At the r2SCAN level, the (Al_La + H_i) complex in hexagonal La2O3 (charge -1, Cs symmetry, local vibrational mode: the 4th highest of 7, mainly a stretch of O-Al) shows a fraction of the mode's kinetic energy on one O atom 1.78 Å from the defect Al atom of 0.40, a fraction of the mode's kinetic energy localized on the defect's Al atom of 0.38, a fraction of the mode's kinetic energy localized on the defect's H atom of 0.07, a KE(O)/KE(mode) for O at 1.79 Å from defect Al (higher ratio of 2 such atoms) of 0.05, a fraction of the mode's kinetic energy on an O atom 1.79 Å from the defect's Al (smaller fraction of 2 such atoms) of 0.03 and a tilt of the defect Al atom's oscillation direction away from the c-axis of 88 °. At the r2SCAN level, an In atom (bonded to 6 O; 3.07 Å from the defect) at an O vacancy (charge +2; the missing O was bonded to 4 In; nearest metals In at 2.2 Å, In at 2.5 Å, In at 2.5 Å, In at 2.6 Å and In at 3.1 Å) in amorphous In-Ga-Zn-O (In:Ga:Zn = 4:1:1) (remark: not checked against measurements; a learned potential made the glass; without the cell's charged background, about 0.2 eV higher per unit of positive charge; with the core hole its sign may differ) shows an initial-state In 1s binding energy relative to the average for indium in the defect-free film of 0.47 eV and an initial-state chemical shift of the In 1s XPS binding energy from the same atom's defect-free value of 0.13 eV. According to r2SCAN, WC in P-6m2 (structure type WC, [0001] tensile test with a constant 2 GPa equal triaxial tensile prestress, otherwise relaxed, stress and strain zeroed after prestressing) (remark: past the first instability in r2SCAN) has a Cauchy stress at 12.5% tensile strain of 82.5 GPa, a Cauchy stress at 15% tensile strain of 92.2 GPa, a Cauchy stress at 17.5% tensile strain of 99.9 GPa, a Cauchy stress at 20% tensile strain of 105.2 GPa, a Cauchy stress at 22.5% tensile strain of 108.3 GPa and a Cauchy stress at 25% tensile strain of 109.6 GPa. At the rev-vdW-DF2 level, the reaction SiCl* → Cl* + Si* on Si-terminated NbSi2(10-12) precovered with 3.9 N per nm² (slab area 1.53 × 10⁻¹⁴ cm² per cell) (remark: not checked against measurements; the surface itself rearranges; the layer rearranges into a lower form than its reference; the layer has a lower arrangement that the search missed; the search may have missed a lower arrangement of the layer) shows a reaction energy E_rxn, non-interacting separate adsorbates of 0.01 eV. According to rev-vdW-DF2 with HSE06 band edges, Ge on S's site in Zn4SeS3 in P-43m (an ordered alloy, with the pure elements as reservoirs) (remark: not checked against measurements) has a defect formation enthalpy with the Fermi energy at midgap of 3.97 eV and a ground-state defect charge for EF − EV = Eg/2 of 0.00 e. At the transition-state theory on HSE06-D3(BJ)//r2SCAN+rVV10 level, the etch step (*Si)GeI3 + H2O(g) → *SiH + GeI3(OH)(g) (H2O breaking the last Ge-Si back bond) on Si(111) with a monolayer of H (one on each outermost Si atom) (simulation box with 1.15 nm² in-plane area) (remark: r2SCAN+rVV10 missed its lab check on barriers; a lower path may exist; a structure isn't fully relaxed; its electronic state is in doubt) shows a decadic logarithm of the barrier-crossing frequency per vacant site in s⁻¹ from the gas at 1 Torr and 25 °C of -35.3, a decadic logarithm of the barrier-crossing frequency per vacant site in s⁻¹ from the gas at 1 Torr and 250 °C of -19.0, a decadic logarithm of the barrier-crossing frequency per vacant site in s⁻¹ from the gas at 1 Torr and 600 °C of -10.2, a log10(k/s⁻¹) for barrier crossing from the adsorbed state at 25 °C of -30.2 and a log10(k/s⁻¹) for barrier crossing from the adsorbed state at 250 °C of -12.6. According to PBEsol on HSE06 geometries, the (Ge_Y + Vac_O) complex in cubic Y2O3 (charge -2, spin 1/2, on the Y site with 6 O at a mean 2.28 Å, about C1 symmetry, nucleus: Y with 5 O at 2.20 to 2.36 Å and 1 Ge at 2.94 Å, 2.94 Å from the atom with the most spin) has an atomic spin population (Voronoi partitioning) of 0.095 electrons. At the r2SCAN level, the (N_O + N_O) complex in bixbyite Sc2O3 (most stable configuration of each charge state) (remark: the supercell may bias an open shell's anisotropy; not checked against measurements) shows a biaxial strain coefficient of the defect formation energy ((001) plane, tensile positive), lowest value over all orientations, charge state +1, Fermi energy at the valence-band edge of -120 meV/%, an upper bound over defect orientations of the formation energy change per unit tensile biaxial strain in the (001) plane, charge +1, Fermi level at VBM of 108 meV/%, a minimum ∂E_form/∂ε over orientations, uniaxial tension along [110] with lateral relaxation, charge state +1, Fermi level at Ev of -46 meV/% and a maximum strain derivative of the defect formation energy over orientations, uniaxial tension along [110], charge state +1, Fermi level at the VBM of 82 meV/%. According to LAK on r2SCAN geometries, the F-43m GaSb host with tin incorporated at 3.12% of the antimony lattice positions (5.5×10²⁰ cm⁻³) (periodically repeated neutral impurity, at the pure host's r2SCAN+rVV10 lattice constants, SOC not included) (remark: not checked against measurements) has a Fermi level penetration into the valence band (rigid bands of the pure host, same hole density) of 0.255 eV and a rigid-band DOS at EF of the host at the same p-type carrier concentration of 3.4e+21 per eV per cm³. According to transition-state theory with Eckart tunneling on PW6B95-D3(BJ)//ωB97X-D3(BJ), the gas-phase abstraction Si(CH3)3(N(CH3)2) + NH2 → Si(CH2)(CH3)2(N(CH3)2) + NH3 has a log10(k∞/cm³ molecule⁻¹ s⁻¹) at 100 °C of -16.0, a log10(k∞/cm³ molecule⁻¹ s⁻¹) at 200 °C of -15.6, a log10(k∞/cm³ molecule⁻¹ s⁻¹) at 300 °C of -15.3 and a log10(k∞/cm³ molecule⁻¹ s⁻¹) at 400 °C of -15.0. At the PBEsol ΔSCF on r2SCAN+rVV10 geometries level, a Hf atom (in C9H24HfN3; bonded to 3 N, and to 2 Cl and O of the surface) of the adsorbed product of the step O-H* + Hf(NEtMe)4 → O-Hf(NEtMe)3* + HNEtMe on chlorinated α-Al2O3(0001) surface holding 5.1 bridging OH and 5.1 terminal Cl per nm² (adsorption density 0.73 nm⁻²) (remark: not checked against measurements; the product may have lower forms; less sure for a transition metal in a compound) shows a Hf 4f7/2 binding energy shift relative to Hf bonded to 4 N in gas-phase Hf(NEtMe)4 of 3.34 eV. At the ωB97M-V/SMD//B3LYP-D4 level, the aqueous cleavage of the Ge-Se bond of GeH2(OH)-SeGeH3 (a cluster model of GeSe) by OH⁻ (3 further explicit waters, etchant at 1 mol/L, direct path with no adduct) (remark: this method missed its lab check) shows a ΔG of the reactant complex vs. separated reactants (25 °C) of 5.8 kJ mol⁻¹, a free energy of activation (ΔG‡) measured from the separate reactants for Ge-Se bond rupture accompanied by Ge-O bond formation and hydrogen transfer at 25 °C of 41.5 kJ mol⁻¹ and a ΔG(separated reactants → product complex) at 25 °C of -20.3 kJ mol⁻¹.